Simulation summary

[r²SCAN] K4W4O13 [P4/mmm]: ρ_calc = 6.58 g/cm3, formation energy ΔEcp relative to the most competing phases = 20 meV/atom, cohesive energy of the solid = 5.78 eV per atom, density of states at the Fermi level = 0.16 per eV per atom